formula & symmetry & case & theory & remark & result \\
\hline
zinc blende SiGe & - & W(i) center, an ordered alloy, charge 0, atom: Si with 4 Ge at 2.39 to 2.45 Å and 1 W at 2.45 Å, 2.5 Å from the defect & r2SCAN ΔSCF & such values missed their lab check; one k-point can split like atoms by about 0.3 eV; the frozen core may make Si's shifts 10 to 20% too large & core-level Si 2p binding-energy shift (relative to the perfect crystal) 0.17 eV; initial-state part of the Si 2p shift (relative to the perfect crystal) 0.21 eV; final-state (screening) part of the Si 2p shift (relative to the perfect crystal) -0.04 eV \\
model 2 of SiO2 on polar 4H-SiC surfaces & - & Si atom (bonded to 3 C at 1.98 to 2.00 Å; 0.0 Å from the defect's centre; 0.5 Å into the 4H-SiC from the interface at the Si face (0001) of 4H-SiC) at a Si dangling bond (backed by three C) (charge -1; 0.5 Å into the 4H-SiC from the interface at the Si face (0001) of 4H-SiC) in a stack & HSE06 ΔSCF & atoms' shifts narrowly missed their lab check; one small model of the interface; the frozen core made Si's shifts 12% too large in test molecules & core-level Si 2p binding-energy shift (relative to the same atom without the defect) -2.02 eV \\
Al2O3/SiO2/Si(001) & - & Si atom (bonded to 1 O at 1.66 Å and 3 Si at 2.33 to 2.45 Å; 0.6 Å into the Si from the Si/SiO2 interface at the channel's upper face) in a stack & PBEsol ΔSCF on HSE06 geometries & atoms' shifts narrowly missed their lab check; one small model of the interface; the frozen core made Si's shifts 12% too large in test molecules & core-level Si 2p binding-energy shift (relative to the mean line inside the Si) 0.93 eV; initial-state part of the Si 2p shift (relative to the mean line inside the Si) 0.62 eV; final-state (screening) part of the Si 2p shift (relative to the mean line inside the Si) 0.31 eV \\
diamond cubic silicon & Fd-3m & Sc(Si) center, charge -1, atom: Si with 3 Si at 2.32 Å and 1 Sc at 2.60 Å, 2.6 Å from the defect & PBEsol ΔSCF on r2SCAN geometries & such values missed their lab check; one k-point can split like atoms by about 0.3 eV; the frozen core may make Si's shifts 10 to 20% too large & core-level Si 2p binding-energy shift (relative to the perfect crystal) -1.11 eV \\
alpha-quartz silicon dioxide & - & H(i)–Ge(Si) complex, charge +1, atom: Si with 4 O at 1.58 to 1.73 Å, 2.3 Å from the defect & PBEsol ΔSCF on r2SCAN geometries & such values missed their lab check; the frozen core may make Si's shifts 10 to 20% too large & core-level Si 2p binding-energy shift (relative to the perfect crystal) 1.55 eV \\
structural model 2 of the SiO2 film on Si3N4 & - & Si atom (bonded to 1 H at 1.43 Å and 3 N at 1.69 to 1.73 Å; 5.6 Å into the amorphous Si3N4 from the interface) in a stack & r2SCAN ΔSCF on HSE06 geometries & atoms' shifts narrowly missed their lab check; one small model of the interface; the frozen core made Si's shifts 12% too large in test molecules & core-level Si 2p binding-energy shift (relative to the mean line inside the amorphous Si3N4) -0.74 eV \\
SiO2 film on the Si(001) substrate in model 2 & - & Si atom (bonded to 2 O at 1.62 to 1.64 Å and 2 Si at 2.31 to 2.42 Å; 0.1 Å into the amorphous SiO2 from the interface) in a stack & HSE06 ΔSCF & atoms' shifts narrowly missed their lab check; one small model of the interface; the frozen core made Si's shifts 12% too large in test molecules; includes this model's interface dipole & core-level Si 2p binding-energy shift (relative to the mean line inside the Si) 1.83 eV \\
sapphire (aluminum oxide) & - & Va(O)–Si(Al) complex, charge +1, atom: Si with 5 O at 1.80 to 2.02 Å, part of the defect & PBEsol ΔSCF on r2SCAN geometries & such values missed their lab check; the frozen core may make Si's shifts 10 to 20% too large & core-level Si 2p binding-energy shift (relative to Si on Al's site at charge +1) -1.16 eV \\
4H-silicon carbide & - & Si(i) center, 4H polytype, charge +2, atom: Si with 4 C at 1.82 to 2.00 Å and 1 Si at 2.36 Å, bonded to the defect's own Si & PBEsol ΔSCF on r2SCAN geometries & such values missed their lab check; the frozen core may make Si's shifts 10 to 20% too large & core-level Si 2p binding-energy shift (relative to the same site in the perfect crystal) 1.46 eV; core-level Si 2p binding-energy shift (relative to the mean over Si's sites in the perfect crystal) 1.44 eV \\
amorphous Al2O3 on amorphous Si3N4 & - & Si atom (bonded to 2 O at 1.65 to 1.68 Å and 2 N at 1.71 to 1.76 Å; at the interface) in a stack & r2SCAN ΔSCF on HSE06 geometries & atoms' shifts narrowly missed their lab check; one small model of the interface; the frozen core made Si's shifts 12% too large in test molecules & core-level Si 2p binding-energy shift (relative to the mean line inside the amorphous Si3N4) 1.32 eV \\
Si4O5N2 on Si(001) & - & Si atom (bonded to 3 N at 1.73 to 1.76 Å and 1 Si at 2.38 Å; 1.5 Å from the defect's centre; 2.7 Å into the amorphous Si4O5N2 from the interface) at an O vacancy (charge 0; 1.3 Å into the amorphous Si4O5N2 from the interface) in a stack & HSE06 ΔSCF & atoms' shifts narrowly missed their lab check; one small model of the interface; the frozen core made Si's shifts 12% too large in test molecules; includes this model's interface dipole & core-level Si 2p binding-energy shift (relative to the mean line inside the Si without the defect) 1.89 eV \\
HfO2/SiO2/Si(001) & - & Si atom (bonded to 3 O at 1.63 to 1.65 Å and 1 Si at 2.41 Å; 1.4 Å from the defect's centre; 1.4 Å into the amorphous SiO2 from the SiO2/HfO2 interface nearest the channel's upper face) at an O vacancy (charge 0; 2.7 Å into the amorphous SiO2 from the SiO2/HfO2 interface nearest the channel's upper face) in a stack & HSE06 ΔSCF & atoms' shifts narrowly missed their lab check; one small model of the interface; the frozen core made Si's shifts 12% too large in test molecules; includes this model's interface dipole & core-level Si 2p binding-energy shift (relative to the mean line inside the Si without the defect) 2.84 eV \\
SiO2 on Si0.75Ge0.25(001) strained to Si & - & Si atom (bonded to 3 O at 1.62 to 1.65 Å and 1 Si at 2.59 Å; 1.3 Å from the defect's centre; 1.2 Å into the amorphous SiO2 from the interface) at an O vacancy (charge 0; 0.7 Å into the amorphous SiO2 from the interface) in a stack & HSE06 ΔSCF & atoms' shifts narrowly missed their lab check; one small model of the interface; the alloy is an ordered stand-in; the frozen core made Si's shifts 12% too large in test molecules; includes this model's interface dipole & core-level Si 2p binding-energy shift (relative to the mean line inside the Si0.75Ge0.25 without the defect) 2.93 eV \\
beta-silicon nitride & - & S(N) center, charge +1, on the N site with 3 Si at 1.73 Å, atom: Si with 3 N at 1.69 to 1.70 Å and 1 S at 2.10 Å, 2.1 Å from the defect & r2SCAN ΔSCF & such values missed their lab check; the frozen core may make Si's shifts 10 to 20% too large & core-level Si 2p binding-energy shift (relative to the perfect crystal) 0.65 eV; initial-state part of the Si 2p shift (relative to the perfect crystal) 0.78 eV; final-state (screening) part of the Si 2p shift (relative to the perfect crystal) -0.13 eV \\
m-HfO2(001)/a-SiO2 heterostructure & - & Si atom (bonded to 1 H at 1.55 Å and 3 O at 1.60 to 1.63 Å; bonded to the added H; 0.8 Å into the amorphous SiO2 from the interface) at an O vacancy with added 2 H (charge +2; 0.1 Å into the monoclinic HfO2 from the interface) in a stack & HSE06 ΔSCF & atoms' shifts narrowly missed their lab check; one small model of the interface; the frozen core made Si's shifts 12% too large in test molecules & core-level Si 2p binding-energy shift (relative to the mean line inside the amorphous SiO2 without the defect) 0.68 eV \\
monoclinic hafnia & P21/c & H(i)–Si(Hf) complex, charge +1, atom: Si with 4 O at 1.63 to 1.69 Å, part of the defect & HSE06 ΔSCF on r2SCAN geometries & such values missed their lab check; the frozen core may make Si's shifts 10 to 20% too large & core-level Si 2p binding-energy shift (relative to Si on Hf's site at charge 0) 0.00 eV \\
m-ZrO2(001)/a-SiO2 heterostructure & - & Si atom (bonded to 4 O at 1.62 to 1.66 Å; 0.6 Å into the amorphous SiO2 from the interface) in a stack & r2SCAN ΔSCF on HSE06 geometries & atoms' shifts narrowly missed their lab check; one small model of the interface; the frozen core made Si's shifts 12% too large in test molecules & core-level Si 2p binding-energy shift (relative to the mean line inside the amorphous SiO2) -0.67 eV \\
SiO2 on Si0.5Ge0.5(001) biaxially strained to the Si lattice constant & - & Si atom (bonded to 1 H at 1.48 Å, 2 Si at 2.37 to 2.40 Å and 1 Ge at 2.39 Å; 0.8 Å into the Si0.5Ge0.5 from the interface) in a stack & HSE06 ΔSCF & atoms' shifts narrowly missed their lab check; one small model of the interface; the alloy is an ordered stand-in; the frozen core made Si's shifts 12% too large in test molecules & core-level Si 2p binding-energy shift (relative to the mean line inside the Si0.5Ge0.5) 0.12 eV \\